r2SCAN meta-GGA run on KLiN2H4S2O6 (P21, No. 4) finished: bulk modulus = 25 GPa
r2SCAN meta-GGA run on Sr2Ca2Cu3GaO9 (Ima2, No. 46) finished: bulk modulus = 126 GPa
r2SCAN meta-GGA run on Ni8Cu (I4/mmm) finished: bulk modulus = 213 GPa
r2SCAN meta-GGA run on HoAl (Pbcm, No. 57) finished: bulk modulus = 70 GPa